Simulation summary

ordered Mg2Si0.5Ge0.5O4 (F-43m), +1.5% (001) biaxial strain, out-of-plane dimension fixed | PET-OMAD-S (machine-learned potential) | energy relative to the unstrained cell 5.198 meV/atom | mean in-plane stress, positive in tension 5.507 GPa
LaIrPd (Imma), +4.5% biaxial strain parallel to (001) | CHGNet 0.3.0 (machine-learned potential) | energy relative to the unstrained cell 20.26 meV/atom | mean in-plane stress, positive in tension 3.339 GPa
HfTi3CrC5 (R3m), -1.5% biaxial strain in the (0001) plane | PET-OMat-S (machine-learned potential) | energy relative to the unstrained cell 7.488 meV/atom | mean in-plane stress, positive in tension -7.850 GPa
hcp Fe (P63/mmc), +3% uniaxial strain along [1-100], other dimensions held | EAM (force field) | energy relative to the unstrained cell 3.197 meV/atom | uniaxial stress, positive in tension 3.100 GPa
Ti6C3S2 (C2/m), -1% biaxial strain in the (100) plane | MACE-MPA-0 (machine-learned potential) | energy relative to the unstrained cell 2.233 meV/atom | mean in-plane stress, positive in tension -2.792 GPa
alpha-Pt2Si, +2% uniaxial deformation along [110], cell otherwise fixed | PET-OMat-S (machine-learned potential) | energy relative to the unstrained cell 6.395 meV/atom | uniaxial stress, positive in tension 6.110 GPa
CdCN2 (R-3m), -0.8% biaxial strain in the (0001) plane | vdW-DF3-opt1 | energy relative to the unstrained cell 0.762 meV/atom | mean in-plane stress, positive in tension -1.071 GPa
Sc4Pt3Zn (P4/mmm), -0.8% biaxial strain in the (001) plane | SG4 (remark: doubtful) | energy relative to the unstrained cell 1.474 meV/atom
B-Ta2O5, uniaxial [100] strain of -4.5% | GGA-PBEsol | energy relative to the unstrained cell 20.63 meV/atom | uniaxial stress, positive in tension -11.96 GPa
Rh8Au (I4/mmm), -2% biaxial strain in the (001) plane | MACE-MPA-0 (machine-learned potential) | energy relative to the unstrained cell 13.19 meV/atom | mean in-plane stress, positive in tension -7.615 GPa
FeCo2Ni2 (R3m), -1.5% biaxial strain parallel to (0001) | MACE-MPA-0 (machine-learned potential) | energy relative to the unstrained cell 6.603 meV/atom | mean in-plane stress, positive in tension -6.590 GPa
Sr3BiO6 (R-3), uniaxial [0001] strain of +1% | GGA-PBEsol | energy relative to the unstrained cell 0.349 meV/atom | uniaxial stress, positive in tension 0.882 GPa
As2SSe2 (R-3m), +1.2% uniaxial strain along [11-20] | rev-vdW-DF2 | energy relative to the unstrained cell 0.944 meV/atom | uniaxial stress, positive in tension 1.165 GPa
RbInI4O12 (C2), +1% biaxial strain in the (001) plane, other dimensions held | r²SCAN | energy relative to the unstrained cell 0.216 meV/atom | mean in-plane stress, positive in tension 0.535 GPa
Ag2CdGeSe3Te (Cm), uniaxial [100] strain of +0.5% | MACE-MPA-0+D3(BJ) (machine-learned potential) | energy relative to the unstrained cell 0.067 meV/atom | uniaxial stress, positive in tension 0.157 GPa
TaMo2B2 (P4/mbm), +1.6% biaxial strain parallel to (001) | GGA-PBEsol (remark: doubtful) | energy relative to the unstrained cell 11.10 meV/atom
C14H18Ag2Cl4N2 (C2/m), +1.5% biaxial strain parallel to (001) | rVV10 | energy relative to the unstrained cell 0.454 meV/atom | mean in-plane stress, positive in tension 0.408 GPa
ordered HgS0.6Se0.4 (Cm), uniaxial [010] strain of +2.4% | vdW-DF-C09 | energy relative to the unstrained cell 1.507 meV/atom | uniaxial stress, positive in tension 0.738 GPa
Sr2W3O8 (C2/m), -2.4% biaxial strain in the (010) plane | r²SCAN (remark: doubtful) | energy relative to the unstrained cell 15.49 meV/atom
Mg2Zn4Se5Te (Cm), +2% biaxial strain parallel to (100) | PET-OMAD-S (machine-learned potential) | energy relative to the unstrained cell 6.011 meV/atom | mean in-plane stress, positive in tension 1.906 GPa
Ti6O (P-31c), +2% biaxial strain in the (0001) plane, other dimensions held | SevenNet-0 (machine-learned potential) | energy relative to the unstrained cell 9.360 meV/atom | mean in-plane stress, positive in tension 4.762 GPa
orthopyroxene MgGeO3, -2.25% (001) biaxial strain, out-of-plane dimension fixed | rigid-ion Morse (force field) | energy relative to the unstrained cell 7.424 meV/atom | mean in-plane stress, positive in tension -4.848 GPa
B19 WIr, shear strain of +3.38% between the [001] and [100] directions | CHGNet 0.3.0 (machine-learned potential) | energy relative to the unstrained cell 1.902 meV/atom | shear stress 1.078 GPa
CaYPd4Si2P2 (P4mm), +1% uniaxial strain along [110] | PET-OMat-S (machine-learned potential) | energy relative to the unstrained cell 0.450 meV/atom | uniaxial stress, positive in tension 0.765 GPa